Calculated properties

ScIn2AlN4 (P4/mmm, No. 123) by DFT-HSE06 => calculated smallest direct gap 2.460 eV
In3BN2As2 (Pmm2) by DFT-PBEsol => density of states within about 0.2 eV of the Fermi level 0.392 states/eV per atom
Ag3P (Pm-3m, No. 221) by MACE-MPA-0 (machine-learned potential) (remark: without LO-TO splitting) => top optical phonon 335 cm-1
Ti4NiAl5 (P4/mmm, No. 123) by PET-OMat-S (machine-learned potential) => lowest optical phonon at the zone centre (negative if imaginary) 86.07 cm⁻¹